monolayer SnSiSSe adopting the SnS structure, with Si and Se located above Sn and S, diagonal polar variant, own equilibrium lattice constants | LDA (remark: not checked against measurements) | energy difference ΔE relative to the polar phase 12.63 meV per 4-atom cell
HCOO adsorbate on molybdenum (321) with ethylbenzene preadsorbed at an areal density of 1.2 nm⁻², 1.67 nm² cell, PhEt: ethylbenzene | r2SCAN+rVV10//rev-vdW-DF2 (remark: the same calculation in rev-vdW-DF2 missed its lab check on clean surfaces) | formation energy (gas-phase references: H$_{2}$O, CH$_{4}$, H$_{2}$) -0.36 eV
AlP (space group F-43m), interstitial Li at the intrinsic stacking fault on (111), charge +1, relative to its lowest site in the bulk on the polar fault's lower-energy side | r2SCAN (VASP) (remark: not checked against measurements; uncertain by about 0.005 eV from the potential step across the fault) | relative defect energy ΔE at a site with 3 phosphorus and 3 aluminum neighbours, 1.5 Å from the fault mid-plane on the anion-face side 0.134 eV | relative energy of the site coordinated by 1 P and 1 Al atoms, 1.7 Å from the fault centre towards the cation-terminated face 0.816 eV | relative energy of the site coordinated by 3 P and 3 Al atoms, 1.7 Å from the fault centre towards the cation-terminated face 0.100 eV | site energy at 4.3 Å from the fault center toward the anion face, next to 4 P 0.058 eV | relative energy of the site coordinated by 4 Al and 6 P atoms, 4.3 Å from the fault centre towards the cation-terminated face 0.414 eV | site energy at 5.1 Å from the fault center toward the cation face, next to 4 P -0.001 eV
Ir (space group Fm-3m), cleavage through a sheet of interstitial H in the (111) plane, 15.63 H per nm² or 1 per primitive cell of the plane, neutral cell, cut between atomic planes 2.22 Å apart, with H in the crystal before cleaving | r2SCAN | H Bader charge -0.03 e | d$_{min}$(H-Ir) 1.772 Å
Co(0001) (clean surface), surface Co atom (bonded to 9 Co, and to 2 N of the adsorbate; level with the adsorbate-free surface's top heavy atom) beside intact adsorbed N2O, adsorption density 1.19 nm⁻² | RPBE ΔSCF on r2SCAN+rVV10 geometries (remark: at best metastable, as a reacted form is lower; about the mean of a spin-split line) | Co 2p3/2 binding energy shift relative to the substrate peak -0.14 eV
a free-standing (112) film of 7 cation layers cut from tetragonal (P42/nmc) Hf0.5Zr0.5O2, indexed on a 3.6 × 3.6 × 5.2 Å cell, Hf and Zr in alternate planes, bare | r2SCAN+rVV10 (remark: not checked against measurements; it may have no barrier to the lower form; only metastable) | γ$_{surf}$ (mean of both faces) 1.9 J/m^2 | excess energy over the most stable geometry identified for the same slab 6 meV per cation | magnitude of the vacuum-level offset between the two faces 0.13 eV
Mg diffusion along the Σ5 (310)[001] symmetric tilt grain boundary in fcc Al | PBEsol (remark: the same calculation in r2SCAN missed its lab check) | E$_{a}$ along [001], with any defect formation energy included 1.25 eV | E$_{a}$ along [1-30], with any defect formation energy included 1.38 eV | change in diffusion activation energy from bulk to boundary (direction of lowest activation energy) -0.08 eV | difference between grain-boundary and bulk activation energies plus segregation energy (lowest-barrier direction) -0.56 eV
hydroxylated rutile SnO$_{2}$(110) (4.7 terminal OH nm⁻², 4.7 bridging OH nm⁻²), reaction O-H* + WF6 → O-WF5* + HF (first ligand exchange), surface cell area 1.29 nm² | RPBE//r2SCAN+rVV10 (remark: not checked against measurements; sensitive to the slab's thickness) | E(separated products) − E(separated reactants) 0.52 eV | reaction energy from separated reactants to separated products, best site found 0.20 eV | energy change from separated reactants to products still adsorbed on the surface 0.25 eV | E$_{des}$ of the gaseous product 0.27 eV
zinc-blende ZnSe (space group F-43m), Pt on Zn's site | DD-RSH-CAM | most positive stable charge 1 e | lowest stable charge state -2 e
Ti (space group P63/mmc), S migration by the interstitial mechanism, in the fastest direction, within the (001) plane, under 1 bar each of H2S and H2, as if the solution stayed dilute and no compound formed | r2SCAN + harmonic transition-state theory (remark: not checked against measurements; beyond the dilute limit, so only a formal value) | log₁₀ of the permeability Φ (atoms m⁻¹ s⁻¹) at 100 °C 29.6 | log₁₀ of the permeability Φ (atoms m⁻¹ s⁻¹) at 400 °C 25.3 | log₁₀ of the permeability Φ (atoms m⁻¹ s⁻¹) at 800 °C 23.5
GaN(10-10) with all top-layer Ga and N atoms singly terminated by NH$_{2}$ and H, respectively, etch step *Ga + *NH + HF(g) + NH3(g) → *Ga-F + *NH-H + NH3(g) (HF splitting its H-F bond over Ga and NH, with NH3 as the proton's relay), 0.99 nm² supercell | RPBE//r2SCAN+rVV10 (remark: not checked against measurements) | ΔE$_{ads}$ of the co-adsorbed reactant pair (negative if favorable) -0.34 eV
an antiparallel bilayer of GaSe-type AlSe on HfSe2 midway between AbC AccA and AbC BaaB stacking, sites lettered from the bottom, anions in capitals, strained to a common lattice | HSE06-D3(BJ) on r2SCAN+rVV10 geometries (remark: not checked against measurements; sensitive to the layer spacing, which this method didn't relax) | energy relative to AbC AccA stacking 27.52 meV per unit cell
amorphous In-Ga mixed oxide with a molar In-to-Ga ratio of 1:5, O atom (neighbours Ga at 1.85 Å (which has 4 O), Ga at 1.93 Å (5 O), Ga at 1.99 Å (4 O); 2.76 Å from the defect) at an O vacancy holding one H (charge 0; as H on metal; the missing O was bonded to 3 Ga; nearest metals Ga at 1.8 Å, Ga at 2.1 Å, Ga at 2.1 Å, In at 3.2 Å and Ga at 3.4 Å) | HSE06 on r2SCAN geometries (remark: not checked against measurements; a learned potential made the glass; it may ionize in a larger cell; this form is never the stable one in HSE06) | one-third of the trace of the ¹⁷O hyperfine tensor -82.0 MHz | principal ¹⁷O HFCC (smallest in magnitude) -76.0 MHz | intermediate-magnitude principal value of the ¹⁷O hyperfine tensor -76.5 MHz | oxygen-17 principal hyperfine parameter A of largest magnitude -93.5 MHz
rutile (titanium dioxide), Au-on-Ti substitution (AuTi), spin-polarized, total moment 1 μB at charge state -2 and 0 μB at charge state -3, not the lowest-energy structure but a metastable one at charge state -2 | DD-r2SCAN (remark: depends on the cell's size; the host also self-traps holes; a lower state was found; such values missed their lab check) | photon energy of vertical emission on hole capture at charge -3, if radiative 1.85 eV | vertical photoionisation energy for hole release from charge state -2 3.20 eV
amorphous indium gallium zinc oxide with an atomic ratio of In:Ga:Zn = 2:1:3, O atom (bonded to 1 In and 2 Ga; 2.56 Å from the defect) at interstitial H (charge -1; as a hydroxyl; nearest metals Zn at 2.5 Å, Zn at 2.6 Å, In at 2.8 Å, Ga at 3.0 Å and In at 3.2 Å) | r2SCAN (remark: not checked against measurements; a learned potential made the glass; it may ionize in a larger cell; metals trap two of the electrons, and in HSE06 such forms are almost never as stable as charge +1; includes a lasting rearrangement of the glass; without the cell's charged background, about 0.2 eV higher per unit of positive charge; with the core hole its sign may differ) | ΔE$_{B}$(O 1s, initial state) with respect to the pristine-film O average 0.28 eV | initial-state ΔBE(O 1s) vs. the same atom without the defect 0.18 eV
alpha-alumina (space group R-3c, No. 167), C-on-O substitution complexed with a La-on-Al substitution (CO–LaAl), charge -1, spin 1/2, about C1 symmetry, nucleus: O with 4 Al at 1.85 to 1.95 Å, 2.67 Å from the atom with the most spin | r2SCAN on HSE06 geometries | eQV_zz/h at the ¹⁷O nucleus 1.99 MHz | Voronoi spin population of the atom 0.025 electrons
reactant complex of the gas-phase abstraction Ti(CH3)2Cp2 + OH → Ti(CH2)(CH3)Cp2 + H2O, spin-1/2 state | ωB97X-D3(BJ) | S − S(separated reactants) at 298 K and 1 bar -106.3 J/(mol K) | net Hirshfeld charge on the first reactant moiety 0.06 e | net spin population (α − β) on the first reactant moiety 0.00
monoclinic ZrO2 (space group P21/c), F on O's site next to Hf on Zr's site, charge +1, on the O site with 3 Zr at 2.05 to 2.16 Å | r2SCAN (remark: such values missed their lab check) | initial-state O 1s core-level shift (CLS) in binding energy vs. pristine bulk, mean over 2 atoms 3.3 Å from the defect centre 0.21 eV | initial-state O 1s BE shift vs. pristine bulk (one atom, 3.5 Å from defect center) 0.32 eV | initial-state O 1s BE shift vs. pristine bulk (one atom, 4.2 Å from defect center) 0.18 eV | initial-state O 1s BE shift vs. pristine bulk (one atom, 4.5 Å from defect center) 0.29 eV | initial-state O 1s BE shift vs. pristine bulk (one atom, 5.2 Å from defect center) 0.36 eV
a-SiO$_{2}$ (1 OH per 6 Si, Si$_{36}$O$_{75}$H$_{6}$ supercell), reaction Si-OH + HBr → Si-Br + H2O of one molecule with one Si-OH bond, at one 1.61 Å bond selected for a low transition-state energy, attacked Si coordinated by 4 O, leaving O by 1 H and 1 Si, Si–O–H angle 125° | rev-vdW-DF2 on r2SCAN+rVV10 geometries (remark: barely checked against measurements; the glass is a bond-switching model; probably about 0.2 eV too low, to judge by coupled cluster on molecules; the highest of 2 saddles) | E(TS) − E(free molecule) − E(empty glass) 0.62 eV | transition-state energy above the molecule's lowest state beside the bond 0.71 eV
Cl at the Σ11 (113)[1-10] symmetric tilt grain boundary in bcc W, one solute atom per 1.00 nm² | RPBE (remark: the same calculation in r2SCAN missed its lab check) | min E$_{seg}$ vs. substitutional solute in bulk W (E$_{seg}$ < 0: segregation favored) -2.80 eV
Al$_{0.75}$Sc$_{0.25}$N (wurtzite), O content 6.25% of anion sites, compensating cation vacancies 2.08% of cation sites, biaxially strained (+3%) (0001) film, single Al$_{35}$Sc$_{12}$N$_{45}$O$_{3}$ SQS, coherent polarization reversal through the layered hexagonal phase | r2SCAN (remark: the same calculation in r2SCAN+rVV10 missed its lab check; real films switch at far lower fields) | intrinsic coercive field from max. dE/dP along the path, forward switching 15.4 MV/cm | homogeneous-switching coercive field from the path's steepest slope, backward 13.9 MV/cm
amorphous In-Ga-Zn oxide (In:Ga:Zn = 1:2:1), In atom (bonded to 6 O; 3.78 Å from the defect) at interstitial H (charge -1; as H on metal; nearest metals Zn at 1.7 Å, Ga at 1.9 Å, Zn at 2.4 Å, Ga at 2.5 Å and In at 3.4 Å) | HSE06 on r2SCAN geometries (remark: such values missed their lab check, which had only other elements; a learned potential made the glass; usually not the lowest form at this charge; the sign means little, as η is near 1) | QCC C_Q for In-115 203 MHz
dissociation step *RuO(CH$_{2}$CHCHCH$_{2}$) → *RuO + *CH$_{2}$CHCHCH$_{2}$ on the (10-15) facet of Ru | harmonic transition-state theory on r2SCAN+rVV10//rev-vdW-DF2 (remark: the same calculation in rev-vdW-DF2 missed its lab check on barriers) | log10(k$_{rev}$/s⁻¹) at 300 °C, per site at unit coverages 4.7
the second transition state in the aqueous cleavage of the Si-O bond of Si(OH)2F-OH by F⁻ with NH4⁺, 3 further explicit waters, etchant at 1 mol/L, its parts already together, associative path; at this point: 2 H transfers | ωB97M-V/SMD//B3LYP-D4 | bond order (Wiberg) of the Si–O linkage to the departing fragment 0.58 | IAO partial charge of the central Si 1.97 e | charge of the departing O atom in the intrinsic atomic orbital basis -0.78 e